DFT results

## Mg₄In₂Ga (Immm)
r2SCAN results
width of hyperbolic range: 0.00 eV
mean interband ε2 from 800 to 2500 nm: 67

## Sc₃HfIr₄ (I4/mmm)
r2SCAN results
width of hyperbolic range: 0.00 eV
mean interband ε2 from 800 to 2500 nm: 27

## Ca3YPd4 (P4/mmm)
r2SCAN results
width of hyperbolic range: 0.00 eV
mean interband ε2 from 800 to 2500 nm: 36

## Sr2Rh4InGa3 (P-4m2)
r2SCAN results
width of hyperbolic range: 0.00 eV
mean interband ε2 from 800 to 2500 nm: 43

## Ba₂Ag₅Zn₅ (Pmmm)
r2SCAN results
width of hyperbolic range: 0.00 eV
mean interband ε2 from 800 to 2500 nm: 37

## Ta₂RhPd (I4/mmm)
r2SCAN results
width of hyperbolic range: 0.00 eV
mean interband ε2 from 800 to 2500 nm: 28

## Sr₂RhCu (R3m)
r²SCAN+rVV10 results
width of hyperbolic range: 0.00 eV
mean interband ε2 from 800 to 2500 nm: 27

## Tb₂Ni₂Sn (Immm)
r2SCAN results
width of hyperbolic range: 0.00 eV
mean interband ε2 from 800 to 2500 nm: 32

## Mg2AgAl (Pmmm)
r2SCAN results
width of hyperbolic range: 0.00 eV
mean interband ε2 from 800 to 2500 nm: 52

## Sc₅Mg₂Ni₂Cu (P4/mbm)
r2SCAN results
width of hyperbolic range: 0.00 eV
mean interband ε2 from 800 to 2500 nm: 40

## Mg₃Ir₂In₃ (P6̄2m)
r2SCAN results
width of hyperbolic range: 0.00 eV
mean interband ε2 from 800 to 2500 nm: 51

## Ir₂AuSi₄ (R3̄m)
r2SCAN results
width of hyperbolic range: 0.00 eV
mean interband ε2 from 800 to 2500 nm: 21

## CeCuGa₃ (I4mm)
r2SCAN results
width of hyperbolic range: 0.00 eV
mean interband ε2 from 800 to 2500 nm: 40

## Au₄In₃Sn₃ (P3m1)
r2SCAN results
width of hyperbolic range: 0.00 eV
mean interband ε2 from 800 to 2500 nm: 57

## YMgPt₂Al₂ (P3̄m1)
r2SCAN results
width of hyperbolic range: 0.00 eV
mean interband ε2 from 800 to 2500 nm: 32

## Ca₅MgIn₄ (P4/mmm)
r2SCAN results
width of hyperbolic range: 0.00 eV
mean interband ε2 from 800 to 2500 nm: 22

## La5Pd5Ag2 (C2/m)
r2SCAN results
width of hyperbolic range: 0.00 eV
mean interband ε2 from 800 to 2500 nm: 32

## Ca₂MgAg (P4/mmm)
r2SCAN results
width of hyperbolic range: 0.00 eV
mean interband ε2 from 800 to 2500 nm: 10

## Hf₂MoRu (P4/mmm)
r2SCAN results
width of hyperbolic range: 0.00 eV
mean interband ε2 from 800 to 2500 nm: 28

## Y4Ni2In5 (P2/m)
r2SCAN results
width of hyperbolic range: 0.00 eV
mean interband ε2 from 800 to 2500 nm: 37

## MgAg₈Sn₂ (C2/m)
r2SCAN results
width of hyperbolic range: 0.00 eV
mean interband ε2 from 800 to 2500 nm: 52

## ScZrTiAl (P4/nmm)
r2SCAN results
width of hyperbolic range: 0.00 eV
mean interband ε2 from 800 to 2500 nm: 47

## Y₂NiGa (P2₁/m)
r2SCAN results
width of hyperbolic range: 0.00 eV
mean interband ε2 from 800 to 2500 nm: 40

## Mg₄Pt₂Zn (R3̄m)
r2SCAN results
width of hyperbolic range: 0.00 eV
mean interband ε2 from 800 to 2500 nm: 43